Computed values

Crystal; Space group; System; Theory; Remark; Result
gas-phase reaction Sn(NH2)(NMe2)3 → Sn(NMe2)3 + NH2; -; -; a collision-limit estimate on ωB97M-V//PBE0-D3(BJ); not checked against measurements; "maximum possible log10 k∞ at 200 °C, k∞ in s⁻¹ -14.5; maximum possible log10 k∞ at 300 °C, k∞ in s⁻¹ -8.8; maximum possible log10 k∞ at 400 °C, k∞ in s⁻¹ -4.8"
In-Ga-Zn oxide (amorphous, 3:1:2 metal atomic ratio); -; O atom (bonded to 1 In, 1 Ga and 2 Zn at 1.90 to 2.17 Å), melt-quench model no. 2, without defects; r2SCAN meta-GGA; "such values missed their lab check; a learned potential made the glass"; "nuclear quadrupole coupling constant C_Q of ¹⁷O -3.02 MHz; η (EFG) 0.48"
Si; -; point defect Cd_Si, charge -1, spin 1/2, about Cs symmetry, nucleus: Si with 3 Si at 2.32 to 2.33 Å and 1 Cd at 2.61 Å, with the most spin; PBEsol on HSE06 geometries; "sensitive to the k-mesh; the isotropic part lacks core polarization"; "isotropic ²⁹Si hyperfine parameter A_iso -83.0 MHz; axial component b of the ²⁹Si hyperfine tensor (A∥ = a + 2b) -31.0 MHz"
TiSi2; Fddd; P trapped at a vacancy of Ti, P next to 7 Si and 4 Ti, one Si atom moved from its own site to a site of Ti; r2SCAN meta-GGA; "not checked against measurements; a lower, broken-up form of the interstitial isn't counted"; "interstitial P–vacancy binding energy without zero-point correction (positive = attractive) 2.12 eV; ZPE-corrected binding energy of interstitial phosphorus to the vacancy (positive for attraction) 2.13 eV"
hexagonal OZn; P6₃mc; perfect basal screw dislocation, Burgers vector 1/3⟨11-20⟩, line along ⟨11-20⟩, core structure: shuffle set, in the middle of a six-membered ring, dipole array with cores 16 Å apart; r2SCAN meta-GGA; not checked against measurements; "E_c at r_0 = b 0.353 eV/Å; E_core + E_el per unit length of dislocation 0.561 eV/Å; prelogarithmic factor Kb²/4π 0.206 eV/Å; ΔV/L of the dislocation -0.9 Å³/Å"
Σ33 [11̄0] symmetrical tilt boundary with a (554) boundary plane in f.c.c. copper; -; -; DFT (PBEsol); "not checked against measurements; the work of separation may be too high; may not be converged; may depend on the cell's size"; work of separation, W_sep 2.92 J m⁻²
methylated amorphous SiO2 (a model of SiOCH), with 2.8 Si-CH3 and 1.4 OH per nm²; -; "reaction O-H* + Ru(cymene)(chd) → O-Ru(chd)(cymene·H)* (Ru(cymene)(chd) = (1,3-cyclohexadiene)(p-cymene)ruthenium) at a full inhibitor layer of bis(dimethylamino)dimethylsilane (bound by SiMe2(NMe2)2 + H* → SiC4H12N* + C2H7N; 0.7 per nm²), 1.45 nm² cell"; optB88-vdW//r2SCAN+rVV10; "not checked against measurements; an unconfirmed saddle; one patch of a glass that a learned potential made; the slab may have a lower form"; "E_TS relative to the separated reactants 0.55 eV; activation energy E_a referenced to the adsorbed state 1.68 eV; shift of the transition-state energy by the inhibitor, inhibited less uninhibited surface, each at its best site 0.19 eV"
thermal ALD of molybdenum films on the Mo(110) substrate by sequential exposures to [Mo(acac)3] and O₂; -; doses: 10 Pa for 2 s then 100 Pa for 10 s, with 5 s purges, acac: acetylacetonate; a mean-field microkinetic model on optB88-vdW//rev-vdW-DF2 (worse than guessing on published processes); "this model missed its lab check; the precursor already loosens a ligand as it lands; the model has no sink for the precursor's carbon, so any that stays limits growth; saturation is unsure, as dense layers rebuild the surface; self-limited growth, with solid MoO2 favoured"; net per-cycle Mo growth at 400 °C 1.2 atoms/nm²
4H-CSi; P6₃mc; point defect Se_C, 4H, hex. C site, net charge +2, 1E+20 defects/cc, 300 K, relaxation-time approx., excl. free-carrier scattering; r2SCAN + T-matrix and Boltzmann transport; "this method missed its lab check on dopants that give free carriers; the defect's scattering is probably a little low"; "frequency at which the cumulative κ_L reaches 50% of its total 2.6 THz; phonon mean free path (MFP) at which cumulative κ reaches 50% of the total 1600 nm"
transition state of the gas-phase reaction Al(CH3CH(CH3)O)(CH3)2 + Si(OCH3)(OSiH3)3 → Al(CH3CH(CH3)O)(CH3O)(CH3) + Si(CH3)(OSiH3)3; -; "singlet path; second reactant: a molecular model of a methoxy group; surface modeled: silica"; ωB97X-D3(BJ); -; "imaginary frequency magnitude 58 cm-1; Al–Si distance for the extra bond between the two reactants 2.84 angstrom; Mayer bond index of the additional Al–Si bond joining the two reactants 0.12; sum of Hirshfeld atomic charges Σq over the fragment from reactant 1 0.15 e"
indium substituting for a single rhodium atom 3.3 Å beneath the silicon-terminated (011) surface of RhSi in the MnP structure; -; indices refer to a cell with b < a < c; r2SCAN+rVV10 on rescaled rev-vdW-DF2 geometries; "the same calculation in rev-vdW-DF2 missed its lab check on pure metals; a whole plane shifted sideways, so it may depend on the slab's size"; E_subst for In replacing Rh, with μ(In) = E(InH₃, gas) − (3/2)E(H₂, gas) and μ(Rh) = E(solid Rh) per atom 0.64 eV
hydroxylated m-HfO₂(1̄11) slab with 2.3 singly coordinated and 2.3 bridge-bonded OH groups per nm² of surface; -; "O atom (bonded to C and Si, and to Hf of the surface; one of 2 alike) of intact adsorbed Si(nPr)(OMe)3, coverage 0.76 × 10¹⁴ cm⁻²"; HSE06 ΔSCF on r2SCAN+rVV10 geometries; its lab check passed, but had no case like this; "BE(O 1s) relative to E_vac of the surface prior to adsorption (single-line experimental calibration) 536.99 eV; O 1s binding energy shift relative to the substrate peak 1.80 eV"